DFT results

Q: What does LDA give for MgLi₃ in No. 225 (in the unit cell of Li₃Tl)?
A: The density of states N(E) averaged over approximately EF ± 0.2 eV is 0.498 states/eV per atom and the average electron speed at the Fermi level is 7.430 10⁵ m/s.

Q: What does GAM give for In₈CoLa₂ in No. 123?
A: The density of states N(E) averaged over approximately EF ± 0.4 eV is 0.596 states/eV per atom.

Task: estimate the TASK result for ordered Sn₀.₅Ge₀.₅Si₂C₂ in No. 8.
Answer: calculated Eg 0.0 eV

Task: estimate the LAK result for Rh₆NdGe₄ in No. 187 (16 GPa) (remark: doubtful).
Answer: real refractive index (589 nm) 3.482 and extinction coefficient k at 589 nm 3.033